Computed values

According to r2SCAN meta-GGA, CdZnGeO3 (P21/c) has a density of 5.59 g/cm³ and a cohesive energy of 3.84 eV/atom.